Simulation summary

Task: estimate the r2SCAN result for Ti<sub>3</sub>YN<sub>5</sub> [P6<sub>3</sub>/mmc].
Answer: net moment 0.00 μB/atom

Task: estimate the r2SCAN result for BiWNb<sub>6</sub> [Pm-3].
Answer: energy of formation -0.01 eV/atom